r²SCAN+rVV10 run on 82.3SiO₂-13.5TiO₂-4.2Al₂O₃ glass (mol%) (remark: a learned potential made the glass; this method failed its lab check; its conductivities tend to be low) finished: 100 K thermal conductivity by the Allen-Feldman (AF) method = 0.468 W/m·K, 150 K thermal conductivity by the Allen-Feldman (AF) method = 0.643 W/m·K, 200 K thermal conductivity by the Allen-Feldman (AF) method = 0.763 W/m·K, 250 K thermal conductivity by the Allen-Feldman (AF) method = 0.850 W/m·K, 400 K thermal conductivity by the Allen-Feldman (AF) method = 1.01 W/m·K, 500 K thermal conductivity by the Allen-Feldman (AF) method = 1.06 W/m·K
r²SCAN+rVV10 run on Ge₂₀Se₅₉Te₂₁ glass (remark: a learned potential made the glass; this method failed its lab check; its conductivities tend to be low) finished: k_AF (T = 300 K) = 0.131 W/m·K, thermal diffusivity at 300 K = 0.106 mm²/s
r²SCAN+rVV10 run on Si₀.₅₃Ba₀.₃₁B₀.₁₆O₀.₈₃₉N₀.₅₁₄ glass (remark: a learned potential made the glass) finished: v_L = 4.75 km/s, transverse sound speed c_T = 2.58 km/s
r2SCAN meta-GGA run on Zr₀.₅₉Hf₀.₄₁O₁.₈₅₄N₀.₀₉₈ glass (remark: a learned potential made the glass) finished: DC dielectric constant = 22.445
r²SCAN+rVV10 run on 62HfO₂-38ZrO₂ glass (mol%) (remark: a learned potential made the glass) finished: average Z*(Hf) = 5.04 e, average Z*(O) = -2.54 e, average Z*(Zr) = 5.13 e
r²SCAN+rVV10 run on 59.4SiO₂-14.3La₂O₃-26.3MgO glass (mol%) (remark: a learned potential made the glass; this method failed its lab check; its conductivities tend to be low) finished: 100 K thermal conductivity by the Allen-Feldman (AF) method = 0.376 W/m·K, 150 K thermal conductivity by the Allen-Feldman (AF) method = 0.518 W/m·K, 200 K thermal conductivity by the Allen-Feldman (AF) method = 0.616 W/m·K, 250 K thermal conductivity by the Allen-Feldman (AF) method = 0.684 W/m·K, 400 K thermal conductivity by the Allen-Feldman (AF) method = 0.800 W/m·K, 500 K thermal conductivity by the Allen-Feldman (AF) method = 0.840 W/m·K
r²SCAN+rVV10 run on Ge₃₃.₃₃Se₆₆.₆₇ glass (remark: a learned potential made the glass) finished: harmonic vibrational heat capacity per unit mass at 100 K = 0.215 J g⁻¹ K⁻¹, harmonic vibrational heat capacity per unit mass at 150 K = 0.261 J g⁻¹ K⁻¹, harmonic vibrational heat capacity per unit mass at 200 K = 0.285 J g⁻¹ K⁻¹, harmonic vibrational heat capacity per unit mass at 250 K = 0.298 J g⁻¹ K⁻¹, harmonic vibrational heat capacity per unit mass at 300 K = 0.305 J g⁻¹ K⁻¹, harmonic vibrational heat capacity per unit mass at 400 K = 0.313 J g⁻¹ K⁻¹
r²SCAN with HSE06's shift run on Sb₃₈Ge₇Te₅₅ glass (remark: a learned potential made the glass; this method failed a lab check: Tauc gap, between like materials) finished: calculated optical band gap (Tauc) = 0.617 eV